formula & space group & theory & remark & result \\
\hline
Au1 K3 S1 Se1 & R3c & SOGGA11 & doubtful & harmonic average of the effective mass of holes over crystal directions 5.410 m₀ \\
Cd1 Ge1 O4 Sn1 Zn1 & Pm & rSCAN & - & harmonic average of the effective mass of holes over crystal directions 0.755 m₀ \\
Se1 Te5 Zn6 & P-4m2 & WC & - & harmonic average of the effective mass of holes over crystal directions 0.198 m₀ \\
Ca2 S1 Se2 Sn1 & Imm2 & PBEsol & - & harmonic average of the effective mass of holes over crystal directions 0.246 m₀; arithmetic mean of the Voigt and Reuss shear moduli 31.51 GPa; aggregate Young's modulus Y (VRH) 79.47 GPa; polycrystalline Poisson's ratio ν (Hill average) 0.261; v$_{L}$ (polycrystal) 4.755 km/s \\
As1 Li2 O8 P1 Sr2 & Amm2 & r²SCAN+D3(BJ) & - & harmonic average of the effective mass of holes over crystal directions 2.711 m₀ \\
Ca1 Mg5 Se6 & C2/m & r2SCAN & - & harmonic average of the effective mass of holes over crystal directions 0.415 m₀ \\
Ba1 S3 Si1 & C2/m & MS-PBEl & - & harmonic average of the effective mass of holes over crystal directions 1.566 m₀ \\
Cl6 Si1 Tl2 & Fm-3m & LDA & - & harmonic average of the effective mass of holes over crystal directions 0.680 m₀; arithmetic mean of the Voigt and Reuss shear moduli 13.71 GPa; aggregate Young's modulus Y (VRH) 35.26 GPa; stiffness matrix element C11 39.41 GPa; stiffness matrix element C12 21.45 GPa \\
S4 Se2 Sn3 & C2/m & PBEsol+D3(BJ) & doubtful & harmonic average of the effective mass of holes over crystal directions 0.482 m₀ \\
C3 Cd2 N6 Sr1 & C2/m & LDA & - & harmonic average of the effective mass of holes over crystal directions 1.103 m₀; highest zone-center phonon frequency of the computed cell 2075 cm^-1; energy of mixing ΔE$_{mix}$ (reference states: CdCN$_{2}$ and SrCN$_{2}$, both in space group R-3m) 2.199 meV/atom \\
H6 Rb2 Si1 & Fm-3m & TASK & - & harmonic average of the effective mass of holes over crystal directions 2.201 m₀ \\
Ag1 As2 Cu1 Ga4 Te4 & C222 & r2SCAN & doubtful: the gap is so narrow that the bands may be inverted & harmonic average of the effective mass of holes over crystal directions 0.082 m₀ \\
Na1 Rb1 S1 & P-6m2 & SCAN+rVV10 & - & harmonic average of the effective mass of holes over crystal directions 0.901 m₀ \\
Au2InGaTe4 & P1 & r²SCAN+D3(BJ) & doubtful & harmonic average of the effective mass of holes over crystal directions 0.692 m₀ \\
Hf1 O6 Sn1 Zn2 & R3 & HSE06 & doubtful & harmonic average of the effective mass of holes over crystal directions 1.992 m₀ \\
Hg1 Mg1 S4 Zn2 & P3m1 & LDA & - & harmonic average of the effective mass of holes over crystal directions 0.366 m₀ \\
Ag2 Cu1 Te4 V1 & P-42m & LDA & - & harmonic average of the effective mass of holes over crystal directions 0.445 m₀; arithmetic mean of the Voigt and Reuss shear moduli 13.52 GPa; aggregate Young's modulus Y (VRH) 35.21 GPa; highest zone-center phonon frequency of the computed cell 276.9 cm^-1; polycrystalline Poisson's ratio ν (Hill average) 0.302; v$_{L}$ (polycrystal) 2.714 km/s \\
Mg4 S1 Se1 Te2 & R3m & rMS-RPBEl & - & harmonic average of the effective mass of holes over crystal directions 0.549 m₀ \\
Pb1 S3 Te1 Zn3 & Pm & r²SCAN+SOC & - & harmonic average of the effective mass of holes over crystal directions 0.696 m₀ \\
Ba1 Br2 Mg1 O2 Pb1 & Cm & PBEsol & - & harmonic average of the effective mass of holes over crystal directions 1.819 m₀; arithmetic mean of the Voigt and Reuss shear moduli 18.21 GPa; aggregate Young's modulus Y (VRH) 46.64 GPa; polycrystalline Poisson's ratio ν (Hill average) 0.281; v$_{L}$ (polycrystal) 3.192 km/s \\
Cd2 Ga1 N4 P1 & Pmn2$_{1}$ & r2SCAN & - & harmonic average of the effective mass of holes over crystal directions 1.240 m₀ \\
H1 I2 Nd1 & P6$_{3}$/mmc & HSE06+D3(BJ) & - & harmonic average of the effective mass of holes over crystal directions 3.480 m₀; maximum spin magnetic moment on a single atom 2.922 Bohr magnetons \\
BaCaF4 & I41/amd & r²SCAN+rVV10+SOC & doubtful & harmonic average of the effective mass of holes over crystal directions 3.301 m₀ \\
scandium oxysulfide & P-3m1 & TASK & - & harmonic average of the effective mass of holes over crystal directions 0.750 m₀ \\